{"formula": "As4Cu3PtSr2", "sg": "No. 115", "case": "Pb_{As} center (site 2 of 3), 6.25% Pb", "xc": "rev-vdW-DF2", "density of electronic states g(E) within roughly 0.4 eV on either side of the Fermi level [states/eV per atom]": 0.376}
{"formula": "As3Be2GePSi", "sg": "No. 1", "xc": "HSE06 hybrid DFT", "average volume per atom [A^3/atom]": 18.6}
{"formula": "Pt2Sb3Sn", "sg": "No. 6", "xc": "GGA-PBEsol", "K0 [GPa]": 112}
{"formula": "AlGaN5Sc3", "sg": "No. 44", "case": "(010) slab, 6.6 Å film", "xc": "r2SCAN+D3(BJ)-ATM", "E_vac − E_CBM [eV]": 2.88}
{"formula": "Bi2MgO4", "sg": "No. 12", "case": "(010) slab, 8.4 Å film", "xc": "HSE06 hybrid DFT", "surface energy σ [J m-2]": 0.78}
{"formula": "FeGe2", "sg": "I4/mcm", "case": "Sn substituting for Ge, 1 in 16", "xc": "HSE06 hybrid DFT", "remark": "doubtful: it includes the strain energy of another functional's geometry", "ΔE_sub [eV]": 0.19}
{"formula": "CrRu3", "sg": "No. 187", "xc": "r2SCAN meta-GGA", "lattice parameter a [angstrom]": 2.678, "unit-cell parameter c [angstrom]": 8.409, "theoretical density [g/cm3]": 11.30, "nearest-neighbor distance averaged over all atoms [angstrom]": 2.586, "shortest nearest-neighbor distance [angstrom]": 2.561}
{"formula": "BeZn3SeTe3", "sg": "Cm", "case": "(010) surface, 4.1 Å film", "xc": "r2SCAN meta-GGA", "surface energy σ [J m-2]": 0.23}
{"formula": "AlGa2InPSb3", "sg": "No. 6", "xc": "MACE-MPA-0 (machine-learned potential)", "K0 [GPa]": 49}
{"formula": "Ba2PdSr2", "sg": "No. 123", "case": "neutral H_{i} center, 30-atom cell", "xc": "r2SCAN meta-GGA", "largest host-atom relaxation distance [angstrom]": 0.164}
{"formula": "Mo2N3Ti2", "sg": "No. 139", "case": "neutral V_{N} center (next to 2 Mo and 4 Ti), 35-atom cell", "xc": "HSE06 hybrid DFT", "density of electronic states g(E) within roughly 0.4 eV on either side of the Fermi level [states/eV per atom]": 0.312}
{"formula": "EuAg4In8", "sg": "C2/m", "case": "neutral In vacancy (site 3 of 4), 26-atom cell, from the pure elements", "xc": "HSE06 hybrid DFT", "remark": "doubtful: it includes the strain energy of another functional's geometry", "formation energy E_f [eV]": -0.03}
{"formula": "Nb5Pt4Cu", "sg": "P4/mmm", "case": "(110) surface, 3.9 Å film", "xc": "r2SCAN meta-GGA", "remark": "doubtful", "density of electronic states g(E) within roughly 0.2 eV on either side of the Fermi level [states/eV per atom]": 1.132}
{"formula": "La3Mg4Sc", "sg": "No. 123", "case": "Li_{Mg} center (9-fold site), 6.25% Li", "xc": "r2SCAN meta-GGA", "density of electronic states g(E) within roughly 0.4 eV on either side of the Fermi level [states/eV per atom]": 1.048}
{"formula": "CN4V2W3", "sg": "No. 38", "case": "P_{N} center (site 3 of 4), 1 in 20", "xc": "HISS", "density of electronic states g(E) within roughly 0.4 eV on either side of the Fermi level [states/eV per atom]": 0.297}
{"formula": "CrF6MgRb", "sg": "No. 149", "case": "(11-20) slab, 5.2 Å film", "xc": "PBEsol+U", "maximum spin magnetic moment on a single atom [μ_B]": 2.808}
{"formula": "Al2Sc", "sg": "No. 191", "case": "(11-20) slab, 11.1 Å film", "xc": "WC", "remark": "doubtful: it includes the strain energy of another functional's geometry", "surface energy σ [J m-2]": 1.38}
{"formula": "BiSb3SeTe5", "sg": "No. 6", "xc": "r2SCAN+D3(BJ)", "E_onset (α = 10 μm⁻¹) [eV]": 1.025, "reflectivity at 589 nm [%]": 64.65, "optical constant n at 589 nm": 5.669, "extinction coefficient k at 589 nm": 4.436, "optical constant n at 193 nm": 1.131, "extinction coefficient k at 193 nm": 1.188}
{"formula": "MgSSe2Zn2", "sg": "No. 119", "xc": "HSE06 hybrid DFT", "electron band mass [mₑ]": 0.18}
{"formula": "Rb3S2Se2Ta", "sg": "No. 42", "case": "neutral V_{Rb} center (next to 4 S and 2 Se), 32-atom cell", "xc": "r2SCAN meta-GGA", "calculated maximum gap around the Fermi energy [eV]": 2.776, "calculated ε(lowest unoccupied) − ε(highest occupied) [eV]": 0.000}
{"formula": "CNTi3Zn", "sg": "No. 164", "case": "Se_{C} center, 1 in 8", "xc": "GAM", "density of electronic states g(E) within roughly 0.4 eV on either side of the Fermi level [states/eV per atom]": 0.492}
{"formula": "GeO4Si", "sg": "No. 7", "case": "(010) slab, 21.2 Å film", "xc": "GGA-PBEsol", "surface energy σ [J m-2]": 1.52}
{"formula": "AgAu6Sr2Zn", "sg": "No. 12", "case": "neutral V_{Au} center (site 1 of 2), 30-atom cell, from the pure elements", "xc": "PET-OMAD-S (machine-learned potential)", "formation energy E_f [eV]": 0.56}
{"formula": "Bi3SbTe6", "sg": "No. 11", "case": "(010) slab, 8.6 Å film", "xc": "HISS", "calculated lowest direct band-gap energy E_dir [eV]": 1.488}
{"formula": "AlCl4Cs", "sg": "No. 62", "case": "S_{Cl} center (site 1 of 3), 1 in 32", "xc": "PBEsol+D3(BJ)", "remark": "doubtful: it includes the strain energy of another functional's geometry", "ΔE_sub [eV]": 2.95}
{"formula": "AgBaCuS2", "sg": "No. 67", "xc": "GGA-PBEsol", "K0 [GPa]": 61}
{"formula": "NbP2", "sg": "C2/m", "xc": "GGA-PBEsol", "formation energy per atom [eV per atom]": -0.81}
{"formula": "PtRh2V", "sg": "No. 40", "xc": "HSE06 hybrid DFT", "density of electronic states g(E) within roughly 0.4 eV on either side of the Fermi level [states/eV per atom]": 0.581}
{"formula": "Pb3SSe2", "sg": "P21/m", "case": "(010) surface, 4.3 Å film", "xc": "TASK", "E_vac − E_CBM [eV]": 2.24}
{"formula": "SrPdNiGa5", "sg": "Imm2", "case": "(010) surface, 10.7 Å film", "xc": "r2SCAN meta-GGA", "nearest-neighbor distance averaged over all atoms [angstrom]": 2.514, "geometric slab thickness excluding atomic radii [angstrom]": 9.650, "shortest nearest-neighbor distance [angstrom]": 2.256}
{"formula": "LiMn2Se6Zr", "sg": "No. 164", "xc": "PBEsol+DMFT", "largest paramagnetic-state d-shell local moment at long times [μ_B]": 3.480, "largest instantaneous d-shell moment m_inst [μ_B]": 3.671}
{"formula": "AlMg5Pd", "sg": "No. 123", "case": "neutral V_{Al} center, 56-atom cell", "xc": "r2SCAN meta-GGA", "mean outward NN displacement Δr around the defect [angstrom]": 0.041, "largest host-atom relaxation distance [angstrom]": 0.190}